Computed values

Calculations on PdCuAu6 (I4/mmm) with PBEsol (remark: doubtful: it relaxed to a cell whose proportions differ from the given one's by over 8%) yield a calculated band gap of 0.00 eV.

Calculations on the neutral Ti vacancy in K2Ag2TiSe4 (C222) (calculated in a cell of 36 atoms) with SOGGA (remark: doubtful: the moment doesn't fit the electron count, so bands are partly filled on this k-mesh) yield a net spin moment of the cell of 2.612 μB and a largest spin moment on one atom of 0.288 μB.

With r²SCAN+SOC, we obtain for the (1 0 0) surface plane of BaIr4In6 (I-42m) (10.5 Å slab) a density of states within about 0.2 eV of the Fermi level of 0.600 states/eV per atom.

Calculations on the (0 1 0) surface plane of CoPdAu2Sn4 (C2/m) (8.3 Å slab) with r2SCAN yield a surface energy of 1.01 J/m2.

With TM, we obtain for Y4SiPTeSe (P2/m) a formation energy of -1.54 eV/atom.

Calculations on Si replacing Te in kesterite Cu2ZnGeTe4 (1 out of 16) with PET-OMat-S (machine-learned potential) yield a substitution energy of 1.58 eV.

With SG4, we obtain for the (0 1 0) surface plane of NbNiGe (Pnma) (7.5 Å slab) a work function of 4.43 eV.

Calculations on a (110)-oriented film of MgIr4 (approximately 13 Å thick, {210} in cubic notation, with ruthenium replacing the outermost iridium) with PBEsol yield a density of states within about 0.2 eV of the Fermi level of 1.065 states/eV per atom.

Calculations on a neutral Ti-on-W antisite in HfTiWGe6 (P2) (36-atom cell, from the pure elements) with r2SCAN yield a formation energy of -1.59 eV.

With HSE06, we obtain for the (1 0 0) surface plane of Ge5Si3C2 (Imm2) (5.4 Å slab) (remark: doubtful: the cells may differ in a second way, such as a distortion that only some of them made, so their differences needn't come from the stated change) a work function of 4.81 eV.

Calculations on Mg3Pd3Ga2 (Cmcm) with r²SCAN+rVV10 yield a formation energy of -0.56 eV/atom.

Calculations on Cs replacing Rb (site 1 of 2) in RbCl (R3m) (1 out of 14) with PET-OMat-S (machine-learned potential) yield a substitution energy of -0.01 eV.

With MVS, we obtain for Sn replacing Sb (site 2 of 3) in La2AuSb4 (P-4m2) (25% Sn-doped) a density of states within about 0.4 eV of the Fermi level of 0.479 states/eV per atom.

With HSE06, we obtain for FrPbF3 (R3c) a calculated widest gap near the Fermi level of 4.446 eV and a calculated gap between filled and empty levels of 4.446 eV.

Calculations on La2Rh (R-3m) with PET-OMat-S (machine-learned potential) yield a formation energy of -0.55 eV/atom.

Calculations on P replacing S (6-fold site) in Mg6ZrS8 (I4/mmm) (1 out of 16) with PBEsol (remark: doubtful) yield a calculated widest gap near the Fermi level of 1.486 eV.

With HSE06+D3, we obtain for In2GaTeSe2 (Cm) a volume of 31.1 Å³/atom.

With BEEF-vdW, we obtain for the (110) surface of AgSn4Se5 (I4/m) (6.5 Å film) (remark: doubtful: it includes the strain energy of another functional's geometry) a surface energy of 0.30 J/m2.

Calculations on the (1 1 0) surface plane of MnFePtNi3 (P4mm) (3.7 Å slab) with HSE06 yield a density of states within about 0.2 eV of the Fermi level of 0.212 states/eV per atom, a spin polarisation near the Fermi level of -6.03 % and a largest spin moment on one atom of 4.211 μB.

Calculations on MgRh2Si (P4/mmm) with OFR2 yield a density of states within about 0.4 eV of the Fermi level of 0.353 states/eV per atom.

With SevenNet-l3i5 (machine-learned potential), we obtain for MnFe6Ni7 (P4/mmm) a shear modulus (Hill average) of 63.94 GPa, a Young's modulus (Hill average) of 174.0 GPa, an elastic constant C11 of 300.3 GPa, an elastic constant C12 of 119.8 GPa, an elastic constant C13 of 198.4 GPa and an elastic constant C33 of 244.7 GPa.

With PBEsol, we obtain for S substituting for O (site 2 of 4) in Ba3ZrTa2O9 (P4/mmm) (1 in 18) a density of states within about 0.4 eV of the Fermi level of 0.189 states/eV per atom.

With r²SCAN+SOC, we obtain for C replacing P in Ti2PBi (P63/mmc) (1 out of 8) (remark: doubtful: it includes the strain energy of another functional's geometry) a substitution energy of 1.39 eV.

Calculations on Ni7GaAs2 (I4/mmm) with HSE06 yield a density of states within about 0.2 eV of the Fermi level of 0.256 states/eV per atom.

With LDA, we obtain for PbSiGe6 (I-4) a density of states within about 0.4 eV of the Fermi level of 0.073 states/eV per atom.

With r2SCAN, we obtain for Ga replacing Pd in TiPd2 (I4/mmm) (1 out of 18) a lattice constant a of 3.268 Å, a lattice constant c of 8.545 Å, a mean distance from the doped site to its 14 nearest neighbours of 2.880 Å and a change in volume per atom of -0.088 %.

Calculations on Y8Pt3PSe4 (R-3m) with r2SCAN yield a lattice constant a of 8.047 Å and a lattice constant c of 20.81 Å.

With MACE-MPA-0 (machine-learned potential), we obtain for Sn2Si4CGe5 (R3) an elastic constant C44 of 22.46 GPa, a Poisson's ratio (Hill average) of 0.299 and a Vickers hardness (empirical estimate) of 3.774 GPa.

With r²SCAN+D4, we obtain for Cd2Si2AsP3 (C2) a hole mass (harmonic mean over directions) of 0.260 m_e.

Calculations on Tl2SeI4 (I4/mmm) with PBEsol yield a calculated widest gap near the Fermi level of 0.943 eV and a calculated gap between filled and empty levels of 0.943 eV.

With r²SCAN+D3(BJ)-ATM, we obtain for a neutral Ga-on-Zn antisite defect in Ti2ZnGa (P4/mmm) (calculated in a cell of 32 atoms) a density of states within about 0.4 eV of the Fermi level of 0.766 states/eV per atom.

With r²SCAN+D3(BJ)-ATM, we obtain for a nanosheet of Zr3TaSe8 (C2/m) (1 monolayer) a density of states within about 0.2 eV of the Fermi level of 0.308 states/eV per atom.